Simulation summary

| Compound | Symmetry | Case | Method | Remark | Result | measured |
|---|---|---|---|---|---|---|
| SrCa3Zn8 | P3m1 | neutral Zn vacancy (site 2 of 4), 36-atom cell | DFT (LDA) | - | density of states within about 0.4 eV of the Fermi level 0.514 states/eV per atom | - |
| Y3IrAg2 | P-3m1, no. 164 | (10-10) surface, 8.6 Å film | DFT-r2SCAN | - | mean distance to the nearest neighbour 2.916 Å; distance between the film's outermost nuclei 7.065 Å; shortest distance between two atoms 2.823 Å | - |
| BiSBr | P21/m | sheet, 1 layer | HISS | - | calculated band gap 2.61 eV | bulk BiSBr (Pnma): optical gap 1.96 eV (optical absorption) |
| Mg3TiRh4 | R-3m, no. 166 | (11-20) surface, 6.5 Å film | DFT-HSE06 | - | calculated band gap 0.00 eV | - |
| Fr2VBr6 | Fm-3m, no. 225 | vanadium-site In, 1 in 4 | DFT-HSE06 | - | net spin moment of the cell 2.645 μB; largest spin moment on one atom 1.085 μB | - |
| LaAg8Cu4 | C2/m, no. 12 | Ag-site Pd (14-fold site), 1 in 16 | DFT-HSE06 | - | density of states within about 0.4 eV of the Fermi level 0.282 states/eV per atom | - |
| Cd12Hg4PS15 | Imm2 | - | DFT-PBEsol | doubtful | largest spin moment on one atom 0.103 μB | - |
| IrPtSn4 | P4/mmm, no. 123 | (101) surface, 3.7 Å film | DFT-PBEsol | - | surface energy 0.84 J/m² | - |
| Zr2AuZn | I4/mmm, no. 139 | neutral Zn monovacancy, 32-atom cell, from the pure elements | DFT-HSE06 | doubtful: it includes the strain energy of another functional's geometry | formation energy 1.97 eV | - |
| InNiO3 | Pnma, no. 62 | (001) surface, 10.2 Å film | DFT (LDA) | doubtful | work function 5.99 eV | - |
| Sn4S6SeTe | P3m1 | neutral S vacancy (site 5 of 6), 36-atom cell, from the pure elements | HSE06+D3(BJ) | doubtful: it includes the strain energy of another functional's geometry | formation energy 1.91 eV | - |
| Fe3Al2 | Fdd2, no. 43 | (100) surface, 6.4 Å film | DFT-HSE06 | doubtful: the cells may differ in a second way, such as a distortion that only some of them made, so their differences needn't come from the stated change | work function 4.51 eV | - |
| Mn2RuSn | F-43m, no. 216 | (110) surface, 8.6 Å film | DFT-HSE06 | doubtful | work function 4.50 eV | - |
| ZrNbGa | I4/mmm, no. 139 | (100) surface, 5.7 Å film | DFT-HSE06 | - | calculated band gap 0.00 eV | - |
| WOCl4 | I4, no. 79 | W-site Ta, 1 in 5 | SCAN | - | calculated widest gap near the Fermi level 1.994 eV; calculated gap between filled and empty levels 0.000 eV | - |
| RhIn2 | Fm-3m, no. 225 | (111) surface, 10.9 Å film | LDA+SOC | - | density of states within about 0.2 eV of the Fermi level 0.565 states/eV per atom | - |
| NaAlP2Se6 | - | neutral Al antisite on the Na site in a sheet, 40-atom cell | DFT-r2SCAN | - | height between the outermost atoms 3.469 Å; mean outward shift of the defect site's first shell of neighbours -0.347 Å; largest shift of a host atom 0.352 Å | - |
| Pd8In | I4/mmm | - | DFT-PBEsol | - | elastic Debye temperature 293.3 K | - |
| UAs | Pm-3m, no. 221 | (110) surface, 12.2 Å film | DFT-PBEsol | - | surface energy 1.17 J/m² | - |
| ordered CdTe0.75Se0.25 | Cm, no. 8 | - | WC | doubtful: it includes the strain energy of another functional's geometry | formation energy -0.40 eV per atom | - |
| wurtzite-stannite Cu2HgSiS4 | - | Hg-site In, 1 in 4 | BLYP | doubtful: it includes the strain energy of another functional's geometry | substitution energy -0.15 eV | - |
| Ga7P3As3Sb | Cm, no. 8 | neutral Ga monovacancy (site 6 of 7), 42-atom cell, from the pure elements | DFT (LDA) | doubtful: it includes the strain energy of another functional's geometry | formation energy 3.28 eV | - |
| Ag5Pb2O6 | P-31m, no. 162 | neutral interstitial C atom, 26-atom cell | BEEF-vdW | - | density of states within about 0.4 eV of the Fermi level 0.137 states/eV per atom | - |
| Cu3Sn | I4/mmm, no. 139 | (100) surface, 5.7 Å film | DFT-HSE06 | doubtful | density of states within about 0.2 eV of the Fermi level 0.248 states/eV per atom | - |
| Y2MnCuC | P4/mmm, no. 123 | neutral Cu antisite on the Mn site, 30-atom cell, from the pure elements | SevenNet-0 (machine-learned potential) | not the ground state | formation energy 0.16 eV | - |
| SrAg2Al3 | P6/mmm, no. 191 | Ag-site Zn, 1 in 12 | DFT-r2SCAN | - | substitution energy 0.11 eV | - |
| MgZr3Rh4 | R-3m | neutral Mg vacancy, 32-atom cell, from the pure elements | DFT-PBEsol | - | formation energy 2.11 eV | - |
| Mg2InCr3S8 | R-3m | Zn substituting for Cr, 1 in 6 | DFT-r2SCAN | not the ground state | net spin moment of the cell 14 μB; largest spin moment on one atom 2.919 μB | - |
| Hf2S | P63/mmc, no. 194 | Hf-site Au, 1 in 16 | PET-OMat-S (machine-learned potential) | - | substitution energy 1.07 eV | - |
| Ba3W2O9 | R-3c, no. 167 | Ba-site Na, 1 in 6 | DFT-HSE06 | - | calculated widest gap near the Fermi level 3.184 eV; calculated gap between filled and empty levels 2.053 eV; net spin moment of the cell 1 μB; largest spin moment on one atom 0.752 μB | - |
| B2NAs | C2, no. 5 | sheet, 2 layers | HSE06@PBE | - | ionization potential 5.82 eV | - |
| Ga2Al | P4/mmm, no. 123 | neutral Al self-interstitial, 54-atom cell | r2SCAN+SOC | - | density of states within about 0.4 eV of the Fermi level 0.356 states/eV per atom | - |